DFT results

the gas-phase reaction MnCp(CO)2(PF3) → MnCp(CO)2 + PF3 | PBE0-D3(BJ) | r(Mn-P), leaving ligand, reactant geometry: 2.074 Å | Σ(Wiberg-Mayer bond orders) to the leaving ligand: 0.83 | reciprocal of the compliance constant of the bond that breaks: 265 N/m | net charge on the dissociating ligand in the undissociated reactant from Bader analysis: -0.06 e | vertical bond dissociation energy, electronic energy only: 239 kJ/mol